{"compound": "HfO4Zr", "space_group": "Pc, monoclinic", "system": "complex of substitutional Ga on the Hf site and substitutional Ti on the Hf site, polar orthorhombic phase, Hf and Zr in alternate (001) planes, charge 0, spin 1/2, about C1 symmetry, nucleus: Zr with 7 O at 2.03 to 2.29 Å, 3.53 Å from the atom with the most spin", "method": "DD-PBE0 on HSE06 geometries", "remark": "a lower, rearranged state exists", "net spin on the atom (in its Voronoi cell) [electrons]": -0.003}
{"compound": "baddeleyite-type HfO2", "system": "complex of substitutional Nb on the Hf site and substitutional Zr on the Hf site, charge -1, spin 1, about C1 symmetry, nucleus: Zr with 7 O at 1.99 to 2.28 Å, part of the defect, 3.92 Å from the atom with the most spin", "method": "HSE06", "net spin on the atom (in its Voronoi cell) [electrons]": 0.020, "net s spin on the atom (in its PAW sphere) [electrons]": 0.002, "net d spin on the atom (in its PAW sphere) [electrons]": 0.015}